First-principles data

Crystal, System, Theory, Remark, Result
amorphous SiO2 with 4.1 OH per nm², "band of the O-H stretch of hydrogen-bonded OH bonded to Si (the highest in wavenumber of 3 such; one mode per cell) at the reacting site before the step O-H* + O-Hf(C5H5)(NMe2)2* → (O)2Hf(C5H5)(NMe2)* + HNMe2 (earlier: HfCp(NMe2)3 binds at O-H and loses NMe2 as HNMe2), 1.5 nm² cell", rev-vdW-DF2, "not checked against measurements; one small patch, and a learned potential made the glass", out-of-plane IR intensity per cell 40 km/mol
clean Si(001)-(2×1) surface, "band of the bend of SiH bonded to C and two Si (the lower in wavenumber of 2 such; one mode per cell) at the reacting site after the step SiH4(g) → SiH3* + H* (at the two atoms of one dimer (bare Si and bare C)), supercell cross-section 2.4 nm²", DFT (PBEsol), "not checked against measurements; the product may have lower forms; rough, from few k-points", in-plane infrared intensity I_x + I_y per cell 290 km/mol